First-principles data

GaV3N in Cmcm, v_V^{0} defect (site 2 of 2), 30-atom cell, from the pure elements | r²SCAN | defect formation enthalpy ΔHf 2.01 eV
Zr2TaMoC4 in R3m, (11-20) surface, 4.8 Å film | r2SCAN+SOC | workfunction 3.61 eV
NbTa7N4 in P3m1, V_Ta^{0} defect (site 6 of 7), 48-atom cell, from the pure elements | r2SCAN+SOC (remark: doubtful: it includes the strain energy of another functional's geometry) | defect formation enthalpy ΔHf 2.25 eV
Ga3ZnPt4Y2 in C222, Ge_Ga defect (8-fold site), 1 in 9 | SevenNet-0 (machine-learned potential) | ΔE_sub 0.19 eV